First-principles data

Crystal; Space group; Case; Method; Result; experiment
B2 Os3 Y1; P6/mmm; -; r2SCAN; "density 14.16 g/cm³; cohesive energy 7.18 eV/atom; states at Fermi level 0.469 per eV per atom"; -
Li2BeCl4; I-4; -; PBE; "density 1.81 g/cm³; energy above competing phases 16 meV/atom; cohesive energy 3.50 eV/atom"; -
Li7NbO6; R3; -; r2SCAN; "density 3.08 g/cm³; energy above competing phases 39 meV/atom; cohesive energy 4.79 eV/atom"; -
CuSiNS; Pca21; -; PBE; "density 3.69 g/cm³; cohesive energy 4.69 eV/atom"; -
Ba3UO6; R-3; -; PBE; "density 6.04 g/cm³; energy above competing phases -128 meV/atom; cohesive energy 6.12 eV/atom"; -
Cl6 Cr1 Ti1; R3; -; r2SCAN+U; "density 2.62 g/cm³; energy above competing phases 3 meV/atom"; -
RbZn4Sb3; R-3m; -; PBE; "density 5.22 g/cm³; energy above competing phases 23 meV/atom; cohesive energy 1.80 eV/atom; states at Fermi level 0.206 per eV per atom"; -
Cl6 Re1 V1; Pmn2₁; -; r2SCAN+U; "density 3.58 g/cm³; energy above competing phases 21 meV/atom"; -
YPdSb; P63mc; -; PBE; "density 7.41 g/cm³; energy above competing phases 24 meV/atom; cohesive energy 4.63 eV/atom; states at Fermi level 0.032 per eV per atom"; -
Sc2Hf4O11; P1; -; PBE; "density 7.72 g/cm³; energy above competing phases 69 meV/atom; cohesive energy 7.44 eV/atom"; -
LiMgAlO3; C2/m; -; r2SCAN; "density 3.55 g/cm³; cohesive energy 5.52 eV/atom"; -
Fe3 Mn3 Si2; Im-3m; -; PBE; "density 7.03 g/cm³; energy above competing phases 97 meV/atom; cohesive energy 4.69 eV/atom; states at Fermi level 0.58 per eV per atom"; -
O6 Ru1 Sc1 Sr2; P2₁/m; -; r2SCAN; "density 5.46 g/cm³; energy above competing phases 37 meV/atom; cohesive energy 5.83 eV/atom"; -
Ge1 N2 U2; P-3m1; -; PBE; "density 11.11 g/cm³; energy above competing phases 33 meV/atom; cohesive energy 6.39 eV/atom; states at Fermi level 1.55 per eV per atom"; -
Be1 Na1 Pt2; P6₃/mmc; -; r2SCAN+rVV10; "density 11.34 g/cm³; energy above competing phases 380 meV/atom; cohesive energy 4.45 eV/atom; states at Fermi level 0.34 per eV per atom"; -
Cr1 La1 Se3; Pnma; -; r2SCAN; "density 6.02 g/cm³; energy above competing phases 41 meV/atom; cohesive energy 4.56 eV/atom"; -
VMnH6; F-43m; -; PBE; "density 3.86 g/cm³; cohesive energy 2.78 eV/atom"; -
Mo2 Rb5 S10 Sc3; C2/m; -; r2SCAN+rVV10; "density 3.87 g/cm³; energy above competing phases 47 meV/atom"; -
Co1 Rh2 Sn1; I4/mmm; -; r2SCAN; "density 10.83 g/cm³; energy above competing phases 15 meV/atom; cohesive energy 4.98 eV/atom; states at Fermi level 0.35 per eV per atom"; -
Ba2LaN2; P63/mmc; -; r2SCAN+rVV10; "density 5.40 g/cm³; energy above competing phases 15 meV/atom; cohesive energy 4.64 eV/atom; states at Fermi level 0.40 per eV per atom"; -
Ca4SeS3; I-43m; -; r2SCAN+rVV10; "density 2.96 g/cm³; energy above competing phases 6 meV/atom; cohesive energy 5.04 eV/atom"; -
Ni3Cu; P4/nmm; -; r2SCAN; "density 9.27 g/cm³; energy above competing phases 15 meV/atom; cohesive energy 4.45 eV/atom; states at Fermi level 0.88 per eV per atom"; -
Al1 H1 Pb1 Sr1; P4/nmm; -; r2SCANh; "density 5.96 g/cm³; energy above competing phases 54 meV/atom"; -
Be1 O3 Si1; Ibca; -; r2SCAN; "density 2.64 g/cm³; energy above competing phases 45 meV/atom; cohesive energy 6.37 eV/atom"; -
Fe3 O4; Imma; -; r2SCAN+U; density 5.11 g/cm³; Fe3 O4 (inverse spinel, Fd-3m): density 5.197 g/cm³
Ba1 Mn1 P2 Sn1; Cmcm; -; r2SCAN; "density 4.88 g/cm³; energy above competing phases 71 meV/atom; cohesive energy 3.82 eV/atom; states at Fermi level 0.09 per eV per atom"; -
Na2Rh9Tl2Pb6; P6/mmm; no spin; r2SCAN; "density 11.47 g/cm³; cohesive energy 3.87 eV/atom; states at Fermi level 0.57 per eV per atom"; -
Mn3Ni8Al5; Pm-3m; -; r2SCAN; "density 6.70 g/cm³; cohesive energy 4.59 eV/atom; states at Fermi level 0.636 per eV per atom"; -
rhombohedral LaAlO3; R-3c; -; r2SCAN; "density 6.51 g/cm³; energy above competing phases -70 meV/atom; cohesive energy 6.83 eV/atom"; density 6.51 g/cm³ (rhombohedral perovskite)
Ge3 Rh1 Sm1; I4mm; -; r2SCAN; "density 8.16 g/cm³; energy above competing phases 9 meV/atom; states at Fermi level 0.29 per eV per atom"; -
NiCoF4; P21/c; -; r2SCAN; "density 5.19 g/cm³; energy above competing phases 34 meV/atom; cohesive energy 4.37 eV/atom"; -
Co1 S1; P6₃mc; -; r2SCAN; "density 4.21 g/cm³; energy above competing phases 23 meV/atom; cohesive energy 4.33 eV/atom"; Co1 S1 (P63/mmc): density 5.95 g/cm³, cohesive energy 4.1 eV per atom